Relaxed structures from a DFT study of AlH3(N(CH3)3) adsorbed on Al-terminated γ-TiAl(110) precovered with 6.6 I per nm²

They can include metastable forms and reference structures, such as a clean host or a free molecule. Learned potentials proposed many of the starting structures, and made any amorphous part.

A slab (Al49C3H12I9NTi36), relaxed in rev-vdW-DF2 with the first 48 atoms held:
110
Lattice="12.1905 0 0 -4.0635 11.2331 0 0 0 30" pbc="T T F"
Al 0 1.404 6
Al 4.064 1.404 6
Al 8.127 1.404 6
Al 0 4.212 6
Al 4.064 4.212 6
Al 8.127 4.212 6
Al 0 7.021 6
Al 4.064 7.021 6
Al 8.127 7.021 6
Al 0 9.829 6
Al 4.064 9.829 6
Al 8.127 9.829 6
Ti 2.032 0 7.404
Ti 6.095 0 7.404
Ti 10.159 0 7.404
Ti 2.032 2.808 7.404
Ti 6.095 2.808 7.404
Ti 10.159 2.808 7.404
Ti -2.032 5.617 7.404
Ti 2.032 5.617 7.404
Ti 6.095 5.617 7.404
Ti -2.032 8.425 7.404
Ti 2.032 8.425 7.404
Ti 6.095 8.425 7.404
Al 0 1.404 8.808
Al 4.064 1.404 8.808
Al 8.127 1.404 8.808
Al 0 4.212 8.808
Al 4.064 4.212 8.808
Al 8.127 4.212 8.808
Al 0 7.021 8.808
Al 4.064 7.021 8.808
Al 8.127 7.021 8.808
Al 0 9.829 8.808
Al 4.064 9.829 8.808
Al 8.127 9.829 8.808
Ti 2.032 0 10.212
Ti 6.095 0 10.212
Ti 10.159 0 10.212
Ti 2.032 2.808 10.212
Ti 6.095 2.808 10.212
Ti 10.159 2.808 10.212
Ti -2.032 5.617 10.212
Ti 2.032 5.617 10.212
Ti 6.095 5.617 10.212
Ti -2.032 8.425 10.212
Ti 2.032 8.425 10.212
Ti 6.095 8.425 10.212
Al -0.007 1.366 11.643
Al 4.073 1.438 11.611
Al 8.143 1.41 11.601
Al -0.011 4.174 11.58
Al 4.051 4.254 11.62
Al -0.003 7.011 11.559
Al 8.129 9.802 11.626
Al 0.005 9.864 11.562
Al 8.139 4.195 11.684
Al 8.135 7.001 11.69
Al 4.049 7.051 11.703
Al 4.064 9.853 11.688
Ti 1.998 2.831 12.937
Ti 1.929 5.628 12.944
Ti -1.912 8.408 12.931
Ti -1.937 5.529 13.03
Ti 1.918 8.526 12.962
Ti -2 11.173 12.955
Ti 5.975 0.062 13.123
Ti 6.07 5.6 13.063
Ti 6.098 8.461 13.085
Ti 10.297 2.772 13.164
Ti 5.99 2.913 13.168
Ti 6.19 11.17 13.167
Al 8.073 1.428 14.147
Al 3.729 1.433 14.343
Al 3.782 4.298 14.43
Al 0.01 7.011 14.426
Al 8.356 9.779 14.427
Al 0.152 4.205 14.485
Al 8.236 4.29 14.536
Al -0.107 9.813 14.563
Al 3.813 9.789 14.561
Al 0.817 1.368 14.85
Al 8.962 6.992 14.809
Al 3.098 7.079 14.808
I 5.824 6.975 15.446
I 10.172 1.321 15.729
I 5.944 1.571 15.876
H 0.209 6.821 16.148
H 0.441 4.36 16.28
H 2.533 6.954 16.48
Al 1.392 5.695 16.715
I 8.66 8.517 17.006
I 8.239 4.34 17.227
I 4.118 9.783 17.226
I 0.1 9.874 17.189
I 3.688 4.243 17.265
I 1.105 1.237 17.444
H -1.268 5.638 18.109
H -0.696 7.342 18.16
C -0.638 6.362 18.648
N 0.776 5.883 18.657
H 1.611 7.835 18.796
H 0.201 3.85 18.882
C 1.643 6.884 19.344
C 0.806 4.598 19.41
H 2.676 6.513 19.369
H 1.835 4.232 19.492
H -0.998 6.448 19.686
H 0.392 4.764 20.418
H 1.28 7.038 20.373

A slab (Al49C3H12I9NTi36), relaxed in rev-vdW-DF2 with the first 48 atoms held:
110
Lattice="12.1905 0 0 -4.0635 11.2331 0 0 0 30" pbc="T T F"
Al 0 1.404 6
Al 4.064 1.404 6
Al 8.127 1.404 6
Al 0 4.212 6
Al 4.064 4.212 6
Al 8.127 4.212 6
Al 0 7.021 6
Al 4.064 7.021 6
Al 8.127 7.021 6
Al 0 9.829 6
Al 4.064 9.829 6
Al 8.127 9.829 6
Ti 2.032 0 7.404
Ti 6.095 0 7.404
Ti 10.159 0 7.404
Ti 2.032 2.808 7.404
Ti 6.095 2.808 7.404
Ti 10.159 2.808 7.404
Ti -2.032 5.617 7.404
Ti 2.032 5.617 7.404
Ti 6.095 5.617 7.404
Ti -2.032 8.425 7.404
Ti 2.032 8.425 7.404
Ti 6.095 8.425 7.404
Al 0 1.404 8.808
Al 4.064 1.404 8.808
Al 8.127 1.404 8.808
Al 0 4.212 8.808
Al 4.064 4.212 8.808
Al 8.127 4.212 8.808
Al 0 7.021 8.808
Al 4.064 7.021 8.808
Al 8.127 7.021 8.808
Al 0 9.829 8.808
Al 4.064 9.829 8.808
Al 8.127 9.829 8.808
Ti 2.032 0 10.212
Ti 6.095 0 10.212
Ti 10.159 0 10.212
Ti 2.032 2.808 10.212
Ti 6.095 2.808 10.212
Ti 10.159 2.808 10.212
Ti -2.032 5.617 10.212
Ti 2.032 5.617 10.212
Ti 6.095 5.617 10.212
Ti -2.032 8.425 10.212
Ti 2.032 8.425 10.212
Ti 6.095 8.425 10.212
Al -0.006 1.367 11.643
Al 4.073 1.439 11.611
Al 8.143 1.41 11.601
Al -0.01 4.174 11.58
Al 4.051 4.254 11.621
Al -0.004 7.011 11.559
Al 8.13 9.802 11.625
Al 0.005 9.864 11.562
Al 8.139 4.195 11.683
Al 8.135 7.001 11.69
Al 4.049 7.051 11.703
Al 4.064 9.853 11.689
Ti 1.998 2.832 12.937
Ti 1.928 5.628 12.945
Ti -1.912 8.407 12.931
Ti -1.938 5.528 13.029
Ti 1.916 8.526 12.963
Ti -2.001 11.174 12.954
Ti 5.972 0.062 13.124
Ti 6.071 5.6 13.063
Ti 6.099 8.461 13.084
Ti 10.296 2.772 13.162
Ti 5.99 2.912 13.169
Ti 6.194 11.171 13.166
Al 8.072 1.425 14.146
Al 3.727 1.433 14.345
Al 3.781 4.299 14.431
Al 0.007 7.01 14.427
Al 8.356 9.778 14.427
Al 0.152 4.205 14.486
Al 8.234 4.29 14.536
Al -0.11 9.813 14.565
Al 3.813 9.789 14.56
Al 8.961 6.992 14.807
Al 3.093 7.079 14.81
Al 0.817 1.367 14.85
I 5.82 6.975 15.445
I 10.172 1.325 15.727
I 5.943 1.571 15.877
H 0.204 6.819 16.149
H 0.442 4.359 16.28
H 2.527 6.956 16.482
Al 1.389 5.697 16.721
I 8.658 8.514 17.005
I 8.237 4.341 17.226
I 4.119 9.785 17.225
I 0.099 9.873 17.191
I 3.682 4.242 17.266
I 1.101 1.232 17.444
H -1.272 5.634 18.123
H -0.703 7.337 18.164
N 0.773 5.881 18.663
C -0.642 6.359 18.656
H 1.594 7.837 18.815
H 0.204 3.845 18.879
C 0.803 4.594 19.412
H 2.674 6.516 19.367
C 1.638 6.881 19.353
H 1.833 4.232 19.498
H -0.998 6.45 19.695
H 0.383 4.756 20.418
H 1.282 7.022 20.387

A slab (Al49C3H12I9NTi36), relaxed in rev-vdW-DF2 with the first 48 atoms held:
110
Lattice="12.1905 0 0 -4.0635 11.2331 0 0 0 30" pbc="T T F"
Al 0 1.404 6
Al 4.064 1.404 6
Al 8.127 1.404 6
Al 0 4.212 6
Al 4.064 4.212 6
Al 8.127 4.212 6
Al 0 7.021 6
Al 4.064 7.021 6
Al 8.127 7.021 6
Al 0 9.829 6
Al 4.064 9.829 6
Al 8.127 9.829 6
Ti 2.032 0 7.404
Ti 6.095 0 7.404
Ti 10.159 0 7.404
Ti 2.032 2.808 7.404
Ti 6.095 2.808 7.404
Ti 10.159 2.808 7.404
Ti -2.032 5.617 7.404
Ti 2.032 5.617 7.404
Ti 6.095 5.617 7.404
Ti -2.032 8.425 7.404
Ti 2.032 8.425 7.404
Ti 6.095 8.425 7.404
Al 0 1.404 8.808
Al 4.064 1.404 8.808
Al 8.127 1.404 8.808
Al 0 4.212 8.808
Al 4.064 4.212 8.808
Al 8.127 4.212 8.808
Al 0 7.021 8.808
Al 4.064 7.021 8.808
Al 8.127 7.021 8.808
Al 0 9.829 8.808
Al 4.064 9.829 8.808
Al 8.127 9.829 8.808
Ti 2.032 0 10.212
Ti 6.095 0 10.212
Ti 10.159 0 10.212
Ti 2.032 2.808 10.212
Ti 6.095 2.808 10.212
Ti 10.159 2.808 10.212
Ti -2.032 5.617 10.212
Ti 2.032 5.617 10.212
Ti 6.095 5.617 10.212
Ti -2.032 8.425 10.212
Ti 2.032 8.425 10.212
Ti 6.095 8.425 10.212
Al 0.012 1.373 11.621
Al 8.106 1.398 11.601
Al 4.08 1.484 11.622
Al -0.009 4.187 11.632
Al 4.056 4.234 11.588
Al -0.009 7.034 11.585
Al 8.159 7.058 11.618
Al 0.021 9.852 11.592
Al 8.134 4.209 11.651
Al 4.047 6.973 11.688
Al 4.041 9.793 11.66
Al 8.137 9.839 11.676
Ti -2.017 5.671 12.916
Ti 2.145 0.106 12.958
Ti 6.045 0.076 12.958
Ti 10.154 2.679 12.957
Ti 6.095 8.305 12.986
Ti 1.989 8.376 13.025
Ti -1.957 8.529 13.02
Ti 6.038 11.174 13.007
Ti 1.989 2.859 13.148
Ti 6.131 2.897 13.15
Ti 1.803 5.62 13.174
Ti 6.343 5.668 13.229
Al 4.069 4.394 14.135
Al -0.035 1.338 14.432
Al 8.154 1.39 14.423
Al -0.166 7.064 14.446
Al 0.074 9.868 14.42
Al 4.102 1.42 14.547
Al 3.941 7.074 14.523
Al 8.45 7.173 14.512
Al -0.56 4.191 14.584
Al 8.738 4.22 14.615
Al 3.435 9.871 14.723
Al -2.858 10.022 15.075
I 6.197 9.673 15.311
I 1.869 4.164 15.838
I 6.352 4.224 15.881
H 0.179 9.537 16.142
H -0.339 7.081 16.267
H -2.07 9.846 16.63
Al -1.084 8.514 16.741
I 7.722 0.372 16.998
I 10.306 4.003 17.044
I 0.096 0.756 17.105
I 4 1.461 17.218
I 4.035 7.114 17.224
I 8.54 7.349 17.339
H 1.599 8.507 18.089
H 0.927 10.157 18.307
H 0.258 6.572 18.669
N -0.45 8.573 18.675
C 0.935 9.133 18.701
H -1.354 10.458 19.044
H -1.418 6.77 19.263
C -0.412 7.206 19.265
H -2.357 9.041 19.494
C -1.34 9.452 19.486
H 1.303 9.137 19.741
H -0.032 7.266 20.298
H -0.954 9.509 20.517

A slab (Al49C3H12I9NTi36), relaxed in rev-vdW-DF2 with the first 48 atoms held:
110
Lattice="12.1905 0 0 -4.0635 11.2331 0 0 0 30" pbc="T T F"
Al 0 1.404 6
Al 4.064 1.404 6
Al 8.127 1.404 6
Al 0 4.212 6
Al 4.064 4.212 6
Al 8.127 4.212 6
Al 0 7.021 6
Al 4.064 7.021 6
Al 8.127 7.021 6
Al 0 9.829 6
Al 4.064 9.829 6
Al 8.127 9.829 6
Ti 2.032 0 7.404
Ti 6.095 0 7.404
Ti 10.159 0 7.404
Ti 2.032 2.808 7.404
Ti 6.095 2.808 7.404
Ti 10.159 2.808 7.404
Ti -2.032 5.617 7.404
Ti 2.032 5.617 7.404
Ti 6.095 5.617 7.404
Ti -2.032 8.425 7.404
Ti 2.032 8.425 7.404
Ti 6.095 8.425 7.404
Al 0 1.404 8.808
Al 4.064 1.404 8.808
Al 8.127 1.404 8.808
Al 0 4.212 8.808
Al 4.064 4.212 8.808
Al 8.127 4.212 8.808
Al 0 7.021 8.808
Al 4.064 7.021 8.808
Al 8.127 7.021 8.808
Al 0 9.829 8.808
Al 4.064 9.829 8.808
Al 8.127 9.829 8.808
Ti 2.032 0 10.212
Ti 6.095 0 10.212
Ti 10.159 0 10.212
Ti 2.032 2.808 10.212
Ti 6.095 2.808 10.212
Ti 10.159 2.808 10.212
Ti -2.032 5.617 10.212
Ti 2.032 5.617 10.212
Ti 6.095 5.617 10.212
Ti -2.032 8.425 10.212
Ti 2.032 8.425 10.212
Ti 6.095 8.425 10.212
Al -0.001 1.37 11.612
Al 4.048 1.399 11.628
Al 8.149 1.413 11.581
Al -0.002 4.223 11.575
Al 4.06 4.232 11.582
Al -0.002 7.018 11.621
Al 4.07 7.045 11.64
Al 8.116 6.989 11.578
Al -0.016 9.841 11.587
Al 8.114 9.774 11.633
Al 8.127 4.185 11.678
Al 4.083 9.886 11.661
Ti 2.022 2.827 12.881
Ti 1.995 8.628 12.96
Ti -2.045 11.094 12.952
Ti 5.963 2.814 13.138
Ti 10.351 2.781 13.141
Ti -1.958 5.539 13.094
Ti 2.019 5.619 13.065
Ti 6.008 5.583 13.122
Ti -2 8.34 13.087
Ti 6.074 8.443 13.141
Ti 5.975 0.082 13.162
Ti 6.23 11.213 13.151
Al 8.139 1.449 14.118
Al 8.117 6.942 14.137
H 2.001 4.147 14.196
Al 0.314 7.109 14.326
Al 3.716 7.134 14.312
Al 0.017 4.194 14.448
Al 4.025 4.166 14.415
Al 0.454 1.366 14.472
Al 8.106 4.165 14.493
Al -0.102 9.846 14.59
Al 8.258 9.759 14.616
Al 3.959 9.9 14.565
Al 3.297 1.371 14.688
I 10.269 1.4 15.825
I 5.731 1.491 15.774
I -1.825 6.768 15.82
Al 2.06 5.287 15.912
I 5.804 6.877 15.861
H 3.452 4.23 16.055
H 0.621 4.306 16.091
I 1.774 1.592 17.038
I 8.075 4.171 17.211
I 8.097 9.472 17.24
I -0.017 9.672 17.244
I 4.029 10.087 17.22
H 1.878 7.749 17.651
H 3.582 7.219 17.798
N 2.16 5.654 17.94
H 0.091 6.105 18.122
H 4.159 4.955 18.173
C 2.563 7.068 18.17
H 0.515 4.382 18.407
H 2.893 3.73 18.497
C 3.169 4.784 18.615
C 0.827 5.422 18.567
H 2.542 7.292 19.25
H 0.898 5.628 19.647
H 3.198 5.047 19.685

A slab (Al49C3H12I9NTi36), relaxed in rev-vdW-DF2 with the first 48 atoms held:
110
Lattice="12.1905 0 0 -4.0635 11.2331 0 0 0 30" pbc="T T F"
Al 0 1.404 6
Al 4.064 1.404 6
Al 8.127 1.404 6
Al 0 4.212 6
Al 4.064 4.212 6
Al 8.127 4.212 6
Al 0 7.021 6
Al 4.064 7.021 6
Al 8.127 7.021 6
Al 0 9.829 6
Al 4.064 9.829 6
Al 8.127 9.829 6
Ti 2.032 0 7.404
Ti 6.095 0 7.404
Ti 10.159 0 7.404
Ti 2.032 2.808 7.404
Ti 6.095 2.808 7.404
Ti 10.159 2.808 7.404
Ti -2.032 5.617 7.404
Ti 2.032 5.617 7.404
Ti 6.095 5.617 7.404
Ti -2.032 8.425 7.404
Ti 2.032 8.425 7.404
Ti 6.095 8.425 7.404
Al 0 1.404 8.808
Al 4.064 1.404 8.808
Al 8.127 1.404 8.808
Al 0 4.212 8.808
Al 4.064 4.212 8.808
Al 8.127 4.212 8.808
Al 0 7.021 8.808
Al 4.064 7.021 8.808
Al 8.127 7.021 8.808
Al 0 9.829 8.808
Al 4.064 9.829 8.808
Al 8.127 9.829 8.808
Ti 2.032 0 10.212
Ti 6.095 0 10.212
Ti 10.159 0 10.212
Ti 2.032 2.808 10.212
Ti 6.095 2.808 10.212
Ti 10.159 2.808 10.212
Ti -2.032 5.617 10.212
Ti 2.032 5.617 10.212
Ti 6.095 5.617 10.212
Ti -2.032 8.425 10.212
Ti 2.032 8.425 10.212
Ti 6.095 8.425 10.212
Al -0.001 1.44 11.567
Al 4.062 1.389 11.635
Al 8.139 1.351 11.601
Al 4.061 4.224 11.633
Al 8.128 4.177 11.567
Al -0.012 4.269 11.603
Al 8.134 7.018 11.58
Al 8.12 9.832 11.579
Al 4.066 7.025 11.732
Al -0.015 7.069 11.694
Al -0.006 9.825 11.737
Al 4.081 9.783 11.686
Ti 10.158 2.81 12.889
Ti 6.201 5.579 12.95
Ti 1.919 0.038 12.962
Ti 6.152 2.702 12.972
Ti 1.968 2.913 12.976
Ti 10.081 5.634 12.993
Ti -2.154 8.434 13.044
Ti 6.214 8.418 13.038
Ti 6.173 11.218 12.988
Ti 1.968 5.695 13.082
Ti 2.1 11.154 13.073
Ti 2.039 8.429 13.205
Al 3.883 1.288 14.349
Al 4.252 4.324 14.341
Al 8.326 1.297 14.393
Al -0.061 1.42 14.361
Al 8.184 4.199 14.363
Al -0.193 4.315 14.396
Al 8.107 6.981 14.482
Al 8.128 9.865 14.498
Al 5.251 6.955 15.03
Al 5.155 9.835 15.041
Al -1.108 7.014 15.052
Al -1.203 9.901 15.053
I 2.431 6.687 15.649
I 1.638 10.162 15.619
I 4.032 2.842 16.624
I -0.015 2.832 16.691
I 8.07 2.765 16.672
I -2.954 10.178 17.127
I 6.877 6.617 17.161
I -0.97 6.65 17.603
I 4.998 10.185 17.584
H 0.142 11.113 18.137
H 1.231 8.773 18.914
Al 4.773 0.469 19.528
H 6.317 0.921 19.525
H -0.984 9.204 19.737
H 2.661 9.417 19.776
C 1.659 8.986 19.902
H 3.735 1.335 20.402
H 1.729 8.044 20.474
N 0.79 9.958 20.61
C -0.58 9.404 20.738
H -1.219 10.138 21.245
H -0.561 8.464 21.316
H 2.355 10.66 21.843
C 1.347 10.243 21.952
H 0.707 10.977 22.459
H 1.393 9.319 22.553

A slab (Al49C3H12I9NTi36), relaxed in rev-vdW-DF2 with the first 48 atoms held:
110
Lattice="12.1905 0 0 -4.0635 11.2331 0 0 0 30" pbc="T T F"
Al 0 1.404 6
Al 4.064 1.404 6
Al 8.127 1.404 6
Al 0 4.212 6
Al 4.064 4.212 6
Al 8.127 4.212 6
Al 0 7.021 6
Al 4.064 7.021 6
Al 8.127 7.021 6
Al 0 9.829 6
Al 4.064 9.829 6
Al 8.127 9.829 6
Ti 2.032 0 7.404
Ti 6.095 0 7.404
Ti 10.159 0 7.404
Ti 2.032 2.808 7.404
Ti 6.095 2.808 7.404
Ti 10.159 2.808 7.404
Ti -2.032 5.617 7.404
Ti 2.032 5.617 7.404
Ti 6.095 5.617 7.404
Ti -2.032 8.425 7.404
Ti 2.032 8.425 7.404
Ti 6.095 8.425 7.404
Al 0 1.404 8.808
Al 4.064 1.404 8.808
Al 8.127 1.404 8.808
Al 0 4.212 8.808
Al 4.064 4.212 8.808
Al 8.127 4.212 8.808
Al 0 7.021 8.808
Al 4.064 7.021 8.808
Al 8.127 7.021 8.808
Al 0 9.829 8.808
Al 4.064 9.829 8.808
Al 8.127 9.829 8.808
Ti 2.032 0 10.212
Ti 6.095 0 10.212
Ti 10.159 0 10.212
Ti 2.032 2.808 10.212
Ti 6.095 2.808 10.212
Ti 10.159 2.808 10.212
Ti -2.032 5.617 10.212
Ti 2.032 5.617 10.212
Ti 6.095 5.617 10.212
Ti -2.032 8.425 10.212
Ti 2.032 8.425 10.212
Ti 6.095 8.425 10.212
Al 4.064 1.405 11.606
Al 8.123 1.375 11.568
Al 4.063 4.226 11.63
Al 8.136 4.236 11.574
Al -0.006 7.013 11.628
Al 4.06 7.018 11.626
Al 8.135 7.086 11.632
Al 8.135 9.848 11.582
Al 0.008 1.384 11.663
Al -0.007 4.191 11.656
Al 0.006 9.811 11.662
Al 4.045 9.795 11.655
Ti 6.096 0.026 12.94
Ti 6.129 2.817 12.88
Ti 10.096 2.74 12.965
Ti 2.023 5.56 13.041
Ti 6.164 5.704 12.993
Ti 10.093 5.676 12.999
Ti 2.077 2.767 13.078
Ti 5.969 11.23 13.125
Ti 2.165 0.071 13.176
Ti 2.017 8.269 13.153
Ti -1.968 8.473 13.159
Ti 6.045 8.457 13.153
Al 8.133 9.912 14.127
Al 7.961 1.41 14.387
Al -0.468 4.195 14.404
Al 4.529 4.212 14.391
Al 8.095 4.244 14.36
Al -0.084 6.925 14.443
Al 4.126 6.926 14.437
Al -0.103 1.457 14.521
Al 4.343 1.454 14.523
Al 8.139 7.003 14.559
Al 0.482 9.891 14.593
Al 3.546 9.886 14.603
H 2.007 8.209 15.021
I 2.009 4.171 15.545
I 6.045 9.868 15.836
I -2.011 9.925 15.864
H 0.855 9.826 16.317
H 3.169 9.822 16.313
I 8.245 2.809 16.723
Al 2.007 8.684 16.9
I -0.106 1.605 17.208
I 4.396 1.934 17.168
I 8.132 6.842 17.199
I 0.02 6.886 17.308
I 4.049 6.916 17.266
H 6.693 0.136 18.132
H 0.29 10.663 18.403
H 3.958 10.258 18.614
N 1.996 9.466 18.848
C 2.949 10.615 18.864
C 0.631 9.969 19.18
H -0.062 9.123 19.256
H 3.44 8.214 19.783
H 1.757 7.61 19.856
C 2.392 8.504 19.912
H 2.96 11.071 19.868
H 0.666 10.504 20.144
H 2.264 8.984 20.896

A slab (Al48I9Ti36), relaxed in rev-vdW-DF2 with the first 48 atoms held:
93
Lattice="12.1905 0 0 -4.0635 11.2331 0 0 0 30" pbc="T T F"
Al 0 1.404 6
Al 4.064 1.404 6
Al 8.127 1.404 6
Al 0 4.212 6
Al 4.064 4.212 6
Al 8.127 4.212 6
Al 0 7.021 6
Al 4.064 7.021 6
Al 8.127 7.021 6
Al 0 9.829 6
Al 4.064 9.829 6
Al 8.127 9.829 6
Ti 2.032 0 7.404
Ti 6.095 0 7.404
Ti 10.159 0 7.404
Ti 2.032 2.808 7.404
Ti 6.095 2.808 7.404
Ti 10.159 2.808 7.404
Ti -2.032 5.617 7.404
Ti 2.032 5.617 7.404
Ti 6.095 5.617 7.404
Ti -2.032 8.425 7.404
Ti 2.032 8.425 7.404
Ti 6.095 8.425 7.404
Al 0 1.404 8.808
Al 4.064 1.404 8.808
Al 8.127 1.404 8.808
Al 0 4.212 8.808
Al 4.064 4.212 8.808
Al 8.127 4.212 8.808
Al 0 7.021 8.808
Al 4.064 7.021 8.808
Al 8.127 7.021 8.808
Al 0 9.829 8.808
Al 4.064 9.829 8.808
Al 8.127 9.829 8.808
Ti 2.032 0 10.212
Ti 6.095 0 10.212
Ti 10.159 0 10.212
Ti 2.032 2.808 10.212
Ti 6.095 2.808 10.212
Ti 10.159 2.808 10.212
Ti -2.032 5.617 10.212
Ti 2.032 5.617 10.212
Ti 6.095 5.617 10.212
Ti -2.032 8.425 10.212
Ti 2.032 8.425 10.212
Ti 6.095 8.425 10.212
Al 4.059 1.413 11.609
Al 8.126 1.394 11.576
Al 4.058 4.22 11.636
Al 8.131 4.231 11.591
Al -0.008 6.998 11.625
Al 4.064 7.008 11.621
Al 8.134 7.067 11.626
Al -0.01 9.818 11.628
Al 4.062 9.807 11.631
Al 8.139 9.848 11.585
Al 0.008 1.395 11.659
Al 0.002 4.194 11.656
Ti 6.102 2.815 12.918
Ti 6.099 0.016 12.966
Ti 10.112 2.767 12.984
Ti 6.135 5.707 12.994
Ti 10.122 5.675 13.007
Ti 2.022 8.286 13.011
Ti 2.137 0.057 13.134
Ti 2.07 2.778 13.088
Ti 2.035 5.56 13.091
Ti -2.001 8.46 13.111
Ti 6.072 8.453 13.129
Ti 5.995 11.229 13.106
Al 8.115 9.904 14.15
Al 0.322 9.809 14.348
Al 7.979 1.386 14.404
Al -0.401 4.215 14.407
Al 4.491 4.234 14.41
Al 8.094 4.263 14.375
Al 3.705 9.797 14.373
Al -0.102 1.448 14.532
Al 4.347 1.424 14.582
Al -0.022 6.987 14.589
Al 4.057 6.986 14.586
Al 8.121 7.013 14.579
I 2.048 4.119 15.62
I -1.936 9.902 15.829
I 5.891 9.881 15.88
I 8.187 2.809 16.691
I 4.409 1.442 17.191
I -0.129 1.559 17.178
I 4.156 6.762 17.193
I 8.184 6.846 17.159
I 0.069 6.979 17.195
